Q: What does CCSD(T)//ωB97X-D3(BJ) give for the gas-phase electron–InCl$_2$(NH$_2$) collision process yielding the InCl(NH$_2$)⁺ fragment ion, a neutral Cl atom and 2 free electrons (remark: not checked against measurements)?
A: The E$_{th}$ (thermochemical, 0 K) is 11.30 eV.